Computed values

| formula | space group | case | theory | remark | work function [eV] |
|---|---|---|---|---|---|
| (10-10) hexagonal MgCuAs surface | P63mc | 17.7 Å thin film | BEEF-vdW | doubtful | 4.69 |
| (101) tetragonal Zr4CoAg surface | P4/mcc | 4.1 Å thin film | HSE06 | doubtful: the k-mesh, or the interpolation on it, may be too coarse | 3.39 |
| (10-10) rhombohedral SrAu4CuGa2 surface | R-3m | 6.3 Å thin film | r2SCAN | - | 3.96 |
| (110) chalcopyrite ZnSiSb2 surface | - | 6.4 Å thin film | optB88-vdW | doubtful | 4.83 |